Q: What does PBEsol give for the (11$\bar{2}$0) surface of CTaTi (P3m1) (slab thickness = 4.6 Å)?
A: The calculated electronic band gap is 0.00 eV.

Task: estimate the PET-OMat-S (machine-learned potential) result for RuV$_{8}$ (I4/mmm).
Answer: enthalpy of formation -0.15 eV atom⁻¹

Q: What does HSE06 give for Ga$_{5}$MoSc$_{2}$ (I4mm)?
A: The average DOS within approximately ±0.4 eV of the Fermi level is 0.333 states/eV per atom.

Task: estimate the r²SCAN result for the $\mathrm{Zn_{Ga}}$ defect (4-fold site) in Ba$_{2}$CuGa$_{3}$Ge$_{4}$ (C222) (substituted fraction x = 1/9).
Answer: average DOS within approximately ±0.4 eV of the Fermi level 0.264 states/eV per atom

Q: What does TM give for orthorhombic CuGeO3 (Pmma)?
A: The maximum local spin moment is 0.669 μB.

Task: estimate the r²SCAN result for the $\mathrm{Ga_{Pd}}$ defect in δ-Al$_{3}$Pd$_{2}$ (substituted fraction x = 1/12) (remark: doubtful: the k-mesh, or the interpolation on it, may be too coarse).
Answer: unit cell dimension a 4.237 Å and cell parameter along the c axis 5.151 Å

Q: What does r2SCAN0 give for IK$_{2}$LaO$_{6}$ (Fm$\bar{3}$m)?
A: The calculated maximum gap around the Fermi energy is 5.474 eV and the calculated energy gap between occupied and unoccupied states is 5.474 eV.

Q: What does r²SCAN give for the neutral $\mathrm{Ni_{Al}}$ defect (8-fold site) in AgAl$_{8}$Ni$_{6}$Pt (Cmmm) (32-atom cell, chemical potentials of the pure elements)?
A: The formation enthalpy is 1.25 eV.

Q: What does r2SCAN+D3(BJ) give for the (100) surface of La2Ag2O5 (C2/m) (12.3 Å film)?
A: The average DOS within approximately ±0.2 eV of the Fermi level is 0.274 states/eV per atom.

Task: estimate the HLE17 result for the $\mathrm{Sb_{Ti}}$ defect in C54 titanium disilicide (Fddd) (substituted fraction x = 1/12).
Answer: average DOS within approximately ±0.4 eV of the Fermi level 0.431 states/eV per atom

Task: estimate the r²SCAN result for Ba$_{6}$Pd$_{2}$Zn (P$\bar{3}$1m).
Answer: enthalpy of formation -0.32 eV atom⁻¹

Q: What does SCAN give for the $\mathrm{Au_{Zn}}$ defect in ilmenite-type zinc metagermanate (substituted fraction x = 1/8)?
A: The net magnetic moment of the simulation cell (spin only) is 1 μB and the maximum local spin moment is 0.553 μB.

Task: estimate the mBEEF result for the $\mathrm{Zr_{Sc}}$ defect (site 2 of 2) in CdO$_{6}$Sc$_{2}$Sn (R3) (substituted fraction x = 1/8) (remark: doubtful: it includes the strain energy of another functional's geometry).
Answer: substitution energy 1.30 eV

Task: estimate the HSE06 result for ordered Zn$_{0.75}$Hg$_{0.25}$S$_{0.75}$Se$_{0.25}$ (Amm2).
Answer: mean atomic volume 22.1 A^3/atom

Task: estimate the r²SCAN result for a neutral Pt-on-As antisite (6-fold site) in BaPt2As2 (I4/mmm) (30-atom cell).
Answer: average DOS within approximately ±0.4 eV of the Fermi level 0.364 states/eV per atom

Q: What does PBEsol give for Au$_{2}$BaSbSn (I$\bar{4}$m2)?
A: The bulk modulus K is 69 GPa.

Task: estimate the r²SCAN result for Pb$_{4}$S$_{2}$Se (C2/m).
Answer: average DOS within approximately ±0.4 eV of the Fermi level 0.349 states/eV per atom and ΔE$_{mix}$ vs. R$\bar{3}$m Pb$_{4}$S$_{3}$ and R$\bar{3}$m Pb$_{4}$Se$_{3}$ 1.291 meV atom⁻¹

Task: estimate the PBEsol result for the (10-10) surface of In4PAs3 (R-3m) (3.4 Å film).
Answer: mean nearest-neighbour distance 2.686 Å, z$_{max}$ − z$_{min}$ of the slab's atomic positions 4.723 Å and closest atom–atom distance 2.510 Å

Q: What does r2SCAN+SOC give for the $\mathrm{Ge_{As}}$ defect (next to 4 Ga) in ordered Ga$_{0.8}$Al$_{0.2}$P$_{0.6}$As$_{0.4}$ (Cm) (substituted fraction x = 1/6)?
A: The calculated maximum gap around the Fermi energy is 1.405 eV and the calculated energy gap between occupied and unoccupied states is 0.000 eV.

Q: What does r²SCAN give for Pd3B (Pnma)?
A: The average DOS within approximately ±0.4 eV of the Fermi level is 0.353 states/eV per atom.

Q: What does PET-OMat-S (machine-learned potential) give for CoMn$_{3}$Si (P2$_{1}$3)?
A: The polycrystalline longitudinal sound velocity is 6.204 km/s, the v$_{t}$ (polycrystal) is 3.394 km/s and the Debye temperature Θ$_{D}$ from the average sound velocity is 498.4 K.

Q: What does LDA give for La$_{2}$MgPt$_{2}$ (P4/mbm)?
A: The Debye temperature Θ$_{D}$ from the average sound velocity is 202.8 K.

Q: What does HSE06 give for the (100) surface of Mg$_{2}$Pd (I4/mcm) (slab thickness = 6.3 Å) (remark: doubtful: it includes the strain energy of another functional's geometry)?
A: The surface energy γ is 1.21 J/m2.

Task: estimate the rVV10 result for the $\mathrm{Cl_{O}}$ defect (site 1 of 3) in V$_{3}$O$_{7}$ (trivanadium heptoxide) (Pmmn) (substituted fraction x = 1/28).
Answer: net magnetic moment of the simulation cell (spin only) 5 μB and maximum local spin moment 1.060 μB

Task: estimate the PET-MAD-S 1.6+D3(BJ) (machine-learned potential) result for Hf3ZrSe5Te3 (Cm).
Answer: shear modulus (VRH average) 21.21 GPa, E$_{Hill}$ 51.41 GPa and Poisson's ratio (Voigt–Reuss–Hill average) 0.212

Task: estimate the r²SCAN result for Ag$_{2}$MgS$_{4}$Ti (I$\bar{4}$) (remark: doubtful).
Answer: m$_{e}$* 1.22 m₀

Task: estimate the optPBE-vdW result for CoCu$_{3}$Sn$_{6}$ (P2$_{1}$/c).
Answer: average DOS within approximately ±0.4 eV of the Fermi level 0.479 states/eV per atom

Q: What does r²SCAN give for the $\mathrm{Zn_{Pd}}$ defect (site 2 of 3) in Pd$_{4}$Zr$_{3}$ (R$\bar{3}$) (substituted fraction x = 1/16)?
A: The average DOS within approximately ±0.4 eV of the Fermi level is 0.710 states/eV per atom.

Q: What does PBEsol give for the $\mathrm{Cu_{Ir}}$ defect in A15 IrMo$_{3}$ (substituted fraction x = 1/8)?
A: The average DOS within approximately ±0.4 eV of the Fermi level is 1.008 states/eV per atom.

Q: What does PBEsol give for Cu$_{2}$MgZn$_{4}$ (I4/mmm)?
A: The average DOS within approximately ±0.4 eV of the Fermi level is 0.295 states/eV per atom.

Q: What does PBEsol give for the (001) surface of B20 manganese monosilicide (slab thickness = 8.9 Å)?
A: The mean nearest-neighbour distance is 2.311 Å, the z$_{max}$ − z$_{min}$ of the slab's atomic positions is 7.537 Å and the closest atom–atom distance is 2.273 Å.

Q: What does HSE06 give for ordered Mg$_{0.125}$Hg$_{0.125}$Zn$_{0.75}$Se$_{0.125}$S$_{0.125}$Te$_{0.75}$ (Cm)?
A: The average bond length from Mg to its 4 closest atoms is 2.617 Å and the average bond length from Hg to its 4 closest atoms is 2.709 Å.